Computed values

We ran ωB97M-V/SMD//B3LYP-D4 with no outer waters on aqueous [Zn(C7H4O3)(H2O)4] (octahedral, singlet, ligand bound by 1 carboxyl O and 1 phenolic O; ligand, in any protonation state: salicylate) and found that its Zn IAO atomic charge is 1.56 e, its intrinsic atomic orbital charge on the salicylate ligand is -1.79 e, its mean IAO partial charge on the H₂O ligands is 0.06 e and its net atomic charge of the most positive H from IAO population analysis is 0.430 e.